DFT results

BaO₆Br₂ in C2/c
functional: DFT-HSE06
computed band gap: 6.17 eV

Cs₂ZrClBr₅ in I4mm
functional: DFT-r2SCAN
energy of formation: -2.10 eV/atom

HfZrTiO6 in I4mm
functional: DFT-r2SCAN
remark: doubtful
mean electron mass: 1.99 m_e

ReZr₂S₂Se₄ in P3m1
functional: rev-vdW-DF2
volume: 23.2 Å³/atom

TaNbS4 in P-3m1, -1% biaxial strain in the (0001) plane
functional: rVV10
volume: 19.5 Å³/atom

double perovskite Cs₂NaSmCl₆
functional: DFT-r2SCAN
volume: 31.7 Å³/atom

PbBrCl in Cmmm
functional: DFT-r2SCAN
remark: without LO-TO splitting
top optical phonon: 220 cm-1

Ta₄Nb₅ in P3̄m1
functional: SevenNet-0 (machine-learned potential)
energy of formation: -0.02 eV/atom

Sc₂TiGe in Cmcm, in the TiNb₂Ge lattice
functional: WC
density of states within about 0.2 eV of the Fermi level: 1.091 states/eV per atom
spin polarisation near the Fermi level: -6.69 %
largest spin moment on one atom: 0.919 μB

SnSb₂Te₄ in R3̄m
functional: DFT-HSE06
computed smallest direct gap: 0.499 eV

Ru₂IrCo₃Ni₂ in Pmmm, biaxially strained by -1.5% in the (001) plane
functional: DFT (LDA)
density of states within about 0.2 eV of the Fermi level: 1.398 states/eV per atom
spin polarisation near the Fermi level: -13.37 %
largest spin moment on one atom: 1.222 μB

HfFe₂Al in P4/mmm, P4/mmm-type order, 67% pairs of dissimilar atoms
functional: DFT-PBEsol
density: 9.998 g/cm³
mean distance to the nearest neighbour: 2.577 Å

ordered Pb₂HgSe₂.₅Te₀.₅ in P3̄m1
functional: PET-OMat-S (machine-learned potential)
remark: without LO-TO splitting
top optical phonon: 142 cm-1

BiSbTe₃, sheet, uniaxial strain of +1% parallel to the shortest primitive vector
functional: DFT-PBEsol
transverse strain in the plane: -0.268 %

ordered Cd₀.₆Zn₀.₄Se₀.₆Te₀.₄ in Cm, -2.25% [100] uniaxial strain, lateral dimensions fixed
functional: DFT-r2SCAN
mean electron mass: 0.10 m_e

PbZrO₃ in I4/m, 5 GPa
functional: DFT-r2SCAN
lattice constant a: 12.49 Å
lattice constant c: 3.969 Å
density: 7.434 g/cm³
mean distance to the nearest neighbour: 2.022 Å
mean distance from the Zr site to its 6 nearest neighbours: 2.128 Å
measured: PbZrO3 (Pbam) at ambient pressure: density = 8.3 g/cm³

ZrSO in Pnma
functional: r2SCAN+rVV10
remark: doubtful
mean electron mass: 2.44 m_e

RuO₂ in P4₂/mnm, [100]–[001] shear strain: +6.75%
functional: OFR2
density of states within about 0.2 eV of the Fermi level: 0.560 states/eV per atom
energy relative to the unstrained cell: 16.78 meV/atom
shear stress: 7.710 GPa

Sn₃As₂Se₆ in P3̄
functional: DFT-r2SCAN
energy of formation: -0.23 eV/atom

C₅H₈F₄N₂O in C2/c, biaxially strained by +0.75% in the (001) plane
functional: rVV10
remark: doubtful
hole mass (harmonic mean over directions): 9.248 m_e

Hf₄BP₃ in Pm3̄m, 3 GPa
functional: SCAN
computed band gap: 0.00 eV

Sc₂AsSe in Pmmn
functional: PET-MAD-S 1.6 (machine-learned potential)
bulk modulus: 80 GPa

Au₇Al₃ in C2/m
functional: MACE-MPA-0 (machine-learned potential)
remark: without LO-TO splitting
top optical phonon: 266 cm-1

wurtzite AlP, biaxially strained by -0.75% in the (0001) plane
functional: DFT-PBEsol
lattice constant a: 3.830 Å
lattice constant c: 6.362 Å
density: 2.381 g/cm³
mean distance to the nearest neighbour: 2.355 Å
shortest distance from P to its first shell of neighbours: 2.355 Å
longest distance from P to its first shell of neighbours: 2.373 Å
measured: unstrained AlP (F-43m): density = 2.42 g/cm³

Ni₂Fe₂Co₂Pd in Cm, R3m-type order, 25% pairs of dissimilar atoms
functional: DFT-r2SCAN
net moment: 1.57 μB/atom

Lu₆AsS₄ in Cmcm
functional: HSEsol
density of states within about 0.4 eV of the Fermi level: 0.397 states/eV per atom

KYZnCl₆ in P312
functional: PET-OMat-S (machine-learned potential)
shear modulus (Hill average): 6.29 GPa
Young's modulus (Hill average): 16.65 GPa
elastic constant C11: 35.05 GPa
elastic constant C12: 17.92 GPa
elastic constant C13: 9.87 GPa
elastic constant C33: 14.64 GPa

La2RhIn4Ge2 in I4/mmm
functional: BEEF-vdW
density of states within about 0.2 eV of the Fermi level: 0.475 states/eV per atom

Hg2Sn2AsSb3 in Cm
functional: DFT-r2SCAN
energy of formation: 0.03 eV/atom

PbHg4S5 in I4/mmm
functional: DFT-r2SCAN
energy of formation: -0.16 eV/atom

La2PtAu in Pmc21
functional: DFT-PBEsol
computed band gap: 0.00 eV

Cs₂RbAsF₆ in Fm3̄m
functional: DFT-PBEsol
Poisson's ratio (Hill average): 0.345
longitudinal speed of sound in a polycrystal: 3.382 km/s
transverse speed of sound in a polycrystal: 1.644 km/s
elastic Debye temperature: 200.3 K